formula  space group  system  method  result
AgCd₂AlTe₄  I-42m, no. 121  biaxially strained by -1.5% in the (001) plane  HSE06  calculated minimum vertical band gap 1.836 eV; strain energy Es 2.121 meV per atom; average in-plane stress (tensile positive) -0.693 GPa
MgZrCo  Cmcm, no. 63  under an applied pressure of 3 GPa  r2SCAN  DOS within ~0.2 eV of EF 0.624 states/eV per atom
ordered MgS₀.₅Se₀.₅  P3m1, no. 156  -  PBEsol  energy relative to the R-3m phase 53.34 meV per atom
Pb4SeTe3  Cmmm  -  GW (G0W0 from r2SCAN)  calculated minimum vertical band gap 0.795 eV